Simulation summary

## KNaZn3O4 (space group Cm), +2.25% biaxial strain in the (001) plane
MACE-MPA-0 (machine-learned potential) results
strain-induced change in total energy: 4.078 meV/atom
half-trace of the in-plane stress tensor (compression negative): 2.035 GPa